Calculated properties

## KTaS₅ (P2₁/c), neutral interstitial S, relative to the pure elements, supercell of 56 atoms
PET-MAD-S 1.6 (machine-learned potential) results
ΔEf: 0.7 eV

## In3Se2S (C2/m)
HSE06+D3(BJ) results
theoretical largest gap near EF: 1.836 eV
theoretical energy gap between occupied and unoccupied states: 1.836 eV

## In₆Al₇ (R3̄m)
PET-MAD-S 1.6 (machine-learned potential) results
cell volume per atom: 21 A^3/atom

## Ta₆WC₇ (C2/m), neutral W antisite on the Ta site (site 1 of 3), calculated in a cell of 56 atoms
DFT (r2SCAN) results
avg. 1NN radial relaxation around the defect (+ outward, − inward): -0.005 Å
maximum host-atom displacement: 0.144 Å